V<sub>S</sub><sup>0</sup> (next to 4 In) in MgSnIn<sub>4</sub>S<sub>8</sub> (magnesium tin indium sulfide) (R3m) (supercell size: 28 atoms, reference: pure elements) was studied in PET-OMat-S (machine-learned potential), where its formation energy E<sub>f</sub> equals 1.7 eV. Ag<sub>i</sub><sup>0</sup> in AgBiW<sub>2</sub>O<sub>8</sub> (silver bismuth tungstate) (C2/m) (supercell size: 24 atoms, reference: pure elements) was studied in r²SCAN, where its formation energy E<sub>f</sub> equals 2.6 eV. Within BEEF-vdW, V<sub>O</sub><sup>0</sup> (next to 1 Ga, 1 Mn and 1 Sb) in Ga<sub>2</sub>MnSbO<sub>8</sub> (Cmmm) (supercell size: 24 atoms, reference: pure elements) (remark: doubtful: it includes the strain energy of another functional's geometry) is found to have a formation energy E<sub>f</sub> of 1.3 eV. A neutral Ca vacancy (site 2 of 2) in SrCa2YSe4 (P2/m) (32-atom cell, from the pure elements) was studied in HSE (remark: doubtful: it includes the strain energy of another functional's geometry), where its formation energy E<sub>f</sub> equals 1.7 eV. Within HSE, V<sub>Hf</sub><sup>0</sup> in Hf<sub>4</sub>CuSi (hafnium copper silicide) (P4/mcc) (supercell size: 24 atoms, reference: pure elements) (remark: doubtful: it includes the strain energy of another functional's geometry) is found to have a formation energy E<sub>f</sub> of 3.3 eV. Sb<sub>Ga</sub><sup>0</sup> (site 1 of 2) in ordered Ga<sub>0.5</sub>Al<sub>0.5</sub>Sb (C222) (supercell size: 24 atoms, reference: pure elements) was studied in PET-OMat-S (machine-learned potential), where its formation energy E<sub>f</sub> equals 1.5 eV. V<sub>P</sub><sup>0</sup> (site 1 of 3) in Al<sub>7</sub>P<sub>3</sub>As<sub>3</sub>Sb (Imm2) (supercell size: 28 atoms, reference: pure elements) was studied in GGA-PBEsol, where its formation energy E<sub>f</sub> equals 3.6 eV. Within r²SCAN, Ag<sub>Ga</sub><sup>0</sup> (4-fold site) in Sr-Au-Ag-Ga compound Sr<sub>2</sub>Au<sub>4</sub>AgGa<sub>3</sub> (C222) (supercell size: 30 atoms, reference: pure elements) is found to have a formation energy E<sub>f</sub> of 0.3 eV. Mg<sub>i</sub><sup>0</sup> in MgZn<sub>3</sub>W<sub>4</sub>O<sub>16</sub> (magnesium zinc tungsten oxide) (P2) (supercell size: 24 atoms, reference: pure elements) was studied in r²SCAN (remark: doubtful), where its formation energy E<sub>f</sub> equals 0.1 eV. V<sub>Se</sub><sup>0</sup> (site 2 of 3) in Al<sub>2</sub>Se<sub>3</sub> (aluminum selenide) (P3m1) (Se-rich environment, 45 atoms per supercell) was studied in r2SCAN+D3(BJ), where its formation energy E<sub>f</sub> equals 3.9 eV. Ga<sub>Cu</sub><sup>0</sup> in Ta-Cu-Ga-Al compound TaCuGaAl (Pmmm) (supercell size: 32 atoms, reference: pure elements) was studied in GGA-PBEsol, where its formation energy E<sub>f</sub> equals 0.3 eV. Within SevenNet-0 (machine-learned potential), V<sub>Se</sub><sup>0</sup> (site 2 of 7) in Zn<sub>3</sub>Cd<sub>5</sub>SSe<sub>7</sub> (R3m) (supercell size: 48 atoms, reference: pure elements) is found to have a formation energy E<sub>f</sub> of 2.4 eV. A neutral Al-on-Ga antisite in GaAlS3 (Pnma) (40-atom cell, from the pure elements) was studied in HSE (remark: doubtful: it includes the strain energy of another functional's geometry), where its formation energy E<sub>f</sub> equals -1.0 eV. Si<sub>Pt</sub><sup>0</sup> (4-fold site) in Y<sub>2</sub>MnPt<sub>3</sub>Si<sub>4</sub> (yttrium manganese platinum silicide) (P-4m2) (supercell size: 30 atoms, reference: pure elements) was studied in WC (remark: doubtful: it includes the strain energy of another functional's geometry), where its formation energy E<sub>f</sub> equals 1.6 eV. Within r²SCAN, V<sub>H</sub><sup>0</sup> in Cs<sub>2</sub>PdH<sub>2</sub> (cesium palladium hydride) (I4/mmm) (supercell size: 25 atoms, reference: pure elements) is found to have a formation energy E<sub>f</sub> of 1.5 eV. Within OFR2, V<sub>C</sub><sup>0</sup> (next to 3 Nb and 3 Ta) in Ta<sub>3</sub>Nb<sub>2</sub>TiC<sub>6</sub> (tantalum niobium titanium carbide) (P-1) (supercell size: 24 atoms, reference: pure elements) (remark: doubtful: it includes the strain energy of another functional's geometry) is found to have a formation energy E<sub>f</sub> of 0.6 eV. Within PET-OMat-S (machine-learned potential), Pd<sub>S</sub><sup>0</sup> (site 2 of 3) in PdNb<sub>2</sub>S<sub>6</sub> (palladium niobium sulfide) (C2/m) (supercell size: 27 atoms, reference: pure elements) (remark: doubtful: it includes the strain energy of another functional's geometry) is found to have a formation energy E<sub>f</sub> of 1.5 eV. V<sub>Nb</sub><sup>0</sup> in NbHf<sub>3</sub>CN<sub>2</sub> (Imm2) (supercell size: 35 atoms, reference: pure elements) was studied in PET-OMAD-S (machine-learned potential), where its formation energy E<sub>f</sub> equals 4.0 eV. N<sub>i</sub><sup>0</sup> in Zr<sub>6</sub>NO<sub>2</sub> (Pnnm) (supercell size: 36 atoms, reference: pure elements) was studied in SOGGA (remark: doubtful: it includes the strain energy of another functional's geometry), where its formation energy E<sub>f</sub> equals -3.3 eV. A neutral Ge vacancy (site 3 of 3) in FeGe3 (P-1) (32-atom cell, Fe-rich) was studied in GGA-PBEsol, where its formation energy E<sub>f</sub> equals 1.6 eV. Within GGA-PBEsol, Te<sub>i</sub><sup>0</sup> in Y<sub>10</sub>Sn<sub>3</sub>Te<sub>3</sub> (yttrium tin telluride) (P-62m) (supercell size: 32 atoms, reference: pure elements) is found to have a formation energy E<sub>f</sub> of -2.2 eV. Within r²SCAN, Ca<sub>In</sub><sup>0</sup> (site 1 of 2) in CaIn<sub>2</sub>PbBr<sub>6</sub> (calcium indium lead bromide) (R3) (supercell size: 30 atoms, reference: pure elements) is found to have a formation energy E<sub>f</sub> of -2.7 eV. Within N12, a neutral Al-on-Ta antisite in Ta2CoAl3 (R-3m) (24-atom cell, from the pure elements) is found to have a formation energy E<sub>f</sub> of 1.3 eV. V<sub>Hf</sub><sup>0</sup> in HfTa<sub>5</sub>C<sub>6</sub> (hafnium tantalum carbide) (P-3m1) (supercell size: 48 atoms, reference: pure elements) was studied in r²SCAN, where its formation energy E<sub>f</sub> equals 5.9 eV. V<sub>Ru</sub><sup>0</sup> in Ru-Co-Cu-Al compound RuCo<sub>2</sub>CuAl<sub>4</sub> (P4/mmm) (supercell size: 32 atoms, reference: pure elements) was studied in BEEF-vdW, where its formation energy E<sub>f</sub> equals 1.9 eV. Within PET-OMat-S (machine-learned potential), V<sub>B</sub><sup>0</sup> in InBPAs (Pmm2) (supercell size: 32 atoms, reference: pure elements) is found to have a formation energy E<sub>f</sub> of -0.7 eV. A neutral B interstitial in CaPt2 (P63/mmc) (36-atom cell, Pt-rich) was studied in DFT-LDA (remark: doubtful: it includes the strain energy of another functional's geometry), where its formation energy E<sub>f</sub> equals 0.3 eV. Within GGA-PBEsol, Pb<sub>Zn</sub><sup>0</sup> in La-Zn-Pb compound La<sub>5</sub>ZnPb<sub>3</sub> (P6<sub>3</sub>/mcm) (supercell size: 36 atoms, reference: pure elements) is found to have a formation energy E<sub>f</sub> of -0.7 eV. A neutral Au vacancy (site 2 of 3) in Au5Ag6Sn (Immm) (36-atom cell, from the pure elements) was studied in GGA-PBEsol, where its formation energy E<sub>f</sub> equals 1.0 eV. Within DFT-LDA, V<sub>O</sub><sup>0</sup> (next to 1 Al, 2 Ga and 1 Mg) in Mg<sub>2</sub>Ga<sub>3</sub>AlO<sub>8</sub> (magnesium gallium aluminum oxide) (C2/m) (supercell size: 28 atoms, reference: pure elements) (remark: doubtful: it includes the strain energy of another functional's geometry) is found to have a formation energy E<sub>f</sub> of 5.5 eV. Within GGA-PBEsol, a neutral Ti vacancy in TiPt6Sn (P4/mmm) (32-atom cell, from the pure elements) is found to have a formation energy E<sub>f</sub> of 4.0 eV. F<sub>i</sub><sup>0</sup> in GeBiTe<sub>3</sub> (P-1) (supercell size: 30 atoms, reference: pure elements) was studied in DFT-LDA (remark: doubtful: it includes the strain energy of another functional's geometry), where its formation energy E<sub>f</sub> equals -3.0 eV.